According to HSE, freestanding 1T-ZrS2 monolayer with one Ti adatom (remark: such sites, shapes and spins missed their lab check) has a z(Ti) − z(outer atomic plane), charge state q = -2 of 0.81 angstrom and a Ti Bader charge, charge state -2 of 1.24 e.
According to RPBE, Cl in the Σ = 5 (310) symmetric tilt boundary of fcc Rh, tilt axis [001] (solute coverage 1.09 atoms/nm²) (remark: the same calculation in r2SCAN missed its lab check) has a strongest-binding-site segregation energy, relative to the most stable site in bulk Rh (negative if bound) of -1.46 eV.
At the r2SCAN+rVV10 level, the reaction Mo(NMe2)4 → C8H23MoN4* + H* (by C-H scission; Mo(NMe2)4 = tetrakis(dimethylamido)molybdenum) at a full inhibitor layer of butanethiol (bound by BuSH → C4H9* + S* + ½ H2; 2.7 per nm²) on clean tungsten (110) surface (1.48 nm² supercell) (remark: not checked against measurements) shows an E_TS relative to the separated reactants of 0.36 eV, an E_a from the adsorbed state of 1.33 eV, a shift of the transition-state energy by the inhibitor, inhibited less uninhibited surface, each at its best site of 4.75 eV and a reaction energy with the products still adsorbed, referenced to the separated reactants of -0.53 eV.
At the r2SCAN-D4//PBE0-D3(BJ) level, the gas-phase reaction WF4Cl2 → WF4Cl + Cl shows a BDE_298 of 324.4 kJ mol⁻¹.
According to PBEsol on HSE06 geometries, the V_Si–H_i pair in alpha-quartz SiO2 (charge +1, spin 1, about C1 symmetry, nucleus: O with 2 Si at 1.69 to 1.70 Å, part of the defect, 2.87 Å from the atom with the most spin) has a ¹⁷O A_iso of 0.92 MHz, a ¹⁷O anisotropic hfi parameter (A∥ − a)/2 of -0.24 MHz, an eQV_zz/h at the ¹⁷O nucleus of -7.29 MHz and a N↑ − N↓ in the atom's Voronoi cell of 0.002 electrons.
According to LAK on r2SCAN geometries, an O atom (bonded to 2 In and 1 Ga; to 3 In and 1 Ga without the defect; 3.65 Å from the defect) at interstitial H (charge -1; as H on metal; nearest metals Ga at 1.8 Å, In at 1.9 Å, Ga at 2.7 Å, Zn at 3.0 Å and In at 3.1 Å) in InGaZnO4 in the amorphous phase (remark: such values missed their lab check; a learned potential made the glass; usually not the lowest form at this charge) has a C_Q (e²qQ/h) of ¹⁷O of 4.67 MHz.
According to RPBE//r2SCAN+rVV10, the etch step *IrCl2 + *Cl → IrCl3(g) (the Ir is an adatom, and takes Cl from the terrace) on Ir(111) whose terrace holds 5.9 Cl atoms per nm² (1.02 nm² surface cell) (remark: not checked against measurements; the open-shell product is less sure) has an overall energy barrier, desorption included (largest energy rise from any state to any later state) of 2.43 eV.
At the transition-state theory on r2SCAN+rVV10 level, dimethylbis(methylcyclopentadienyl)hafnium adsorbed on a full inhibitor layer of butanethiol (bound by BuSH + OH* → C4H9S* + H2O; 3.3 per nm²) on a-HfO2 with a surface OH coverage of 6.7 per nm² (1.19 nm² supercell, gas pressure 10 Pa) (remark: not checked against measurements; one patch of a glass that a learned potential made; with estimated vibrations) shows a log10(equilibrium coverage) of the molecularly adsorbed species at 250 °C, as a fraction of sites and with reactions neglected of -7.6.
At the DFT-LDA level, Al-doped m-Hf0.5Zr0.5O2 (P21/c), 6.25 cat% Al, with 1.56% compensating O vacancies (coherent with the (001) plane of the polar phase at 0% biaxial strain, in its own most stable orientation, one SQS supercell (Hf15Zr15Al2O63)) (remark: not checked against measurements) shows an energy referenced to the polar Pca21 film of -29.9 meV per formula unit.
According to r2SCAN+rVV10, a surface O atom (bonded to H and 2 Zn; accepting an H bond from O, donating an H bond to O; 0.2 Å above the adsorbate-free surface's top heavy atom; one of 2 alike) beside intact adsorbed EtOH on hydroxylated wurtzite ZnO(0001), with 5.6 bridging OH per nm² (coverage 0.92 per nm²) (remark: the slab has an unscreened polarization field; at best metastable, as a reacted form is lower; a bond of the surface opens) has a bonded O–H distance of 0.97 angstrom, a smallest bonded O–Zn distance of 2.04 angstrom, a maximum O–Zn bond length of 2.05 angstrom, a H-bond distance between its own H and the accepting O atom of 2.02 angstrom and a H···acceptor distance of the hydrogen bond accepted from O of 2.25 angstrom.
According to HSE, polar orthorhombic (space group No. 29) ZrO2 with Si on 6.25% of cation sites and uncompensated V_O on 1.56% of the O sublattice (stress-free, one Zr30Si2O63 SQS, monodomain, 1 = long axis, 3 = polarization direction with fluorite as the nonpolar reference) (remark: not checked against measurements) has an elastic tensor component C44 of 81 GPa, an elastic tensor component C55 of 42 GPa and an elastic tensor component C66 of 89 GPa.
According to HSE, the F_O–N_O pair in cubic Y2O3 (lowest formation energy configuration for each q) (remark: the pair may not be bound; an unsure charge correction; not checked against measurements) has a pressure coefficient of the (+3/+1) transition level relative to the valence band maximum of -12 meV/GPa and a pressure coefficient of the energy separation from the (+3/+1) level up to the CBM of 41 meV/GPa.
At the ωB97M-V//r2SCAN+rVV10 level, the etch step (*Ge)2GeCl2 + Cl2(g) → (*Ge)GeCl3 + *GeCl (Cl2 breaking the Ge-Ge back bond; once the site has reacted with 1 Cl2) on Si0.5Ge0.5(100)-(2×1) with one Cl per dimer atom (at a site where one Ge atom starts bonded to Cl at 2.14, Cl at 2.25, Ge at 2.43, Ge at 2.53 Å, 1.22 nm² cell) (remark: r2SCAN+rVV10 missed its lab check on barriers; a lower path may exist; includes the strain of a crowded layer; one random arrangement of the alloy) shows an intrinsic activation energy (relative to the adsorbed reactant) of 0.48 eV, a transition state energy with respect to the separated reactants of 0.29 eV, a reverse activation barrier, E_a,rev of 2.72 eV and an overall activation energy, taken as the largest climb from any state to a later one of 0.48 eV.
According to B3LYP-D4/C-PCM, Si–C bond cleavage by aqueous HF2⁻ in the low-k organosilicate cluster model Si(OSiH3)3-CH3 (with 3 extra explicit water molecules and 1 M etchant, via an associative route) (remark: this method missed its lab check) has a ΔG at 25 °C from the lower to the upper of the two points defining the ωB97M-V barrier of 189.3 kJ mol⁻¹.
According to HSE06 on r2SCAN geometries, an In atom (neighbours O at 2.08, 2.10, 2.12 and 2.12 Å; H at 1.82 Å; nearest metal In at 3.08 Å; 1.82 Å from the defect) at interstitial H (charge -1; as H on metal; nearest metals In at 1.8 Å, In at 1.9 Å, Zn at 2.2 Å, Zn at 2.9 Å and Zn at 3.2 Å) in amorphous In-Ga-Zn oxide (In:Ga:Zn = 1:1:2) (remark: such values missed their lab check, which had only other elements; a learned potential made the glass; usually not the lowest form at this charge; includes a lasting rearrangement of the glass; the sign means little, as η is near 1) has a ¹¹⁵In quadrupolar coupling constant C_Q of 129 MHz and a η_Q of 0.90.
According to RPBE on r2SCAN+rVV10 geometries, a zero-bias MIM junction of FE Hf0.5Zr0.5O2(111) (Pca2_1) with Ru(0001) on both sides (6 cation planes thick, ordered alloy, hcp Ru strained to fit the film, abrupt single-domain model, polarization counted from cubic fluorite, with 1/4 O added for each outermost cation at its top interface) (remark: not checked against measurements; such voltages were far off in lab checks, mostly with the wrong sign) has a built-in voltage V_bi (top minus bottom electron barrier, D = 0) of 0.00 V.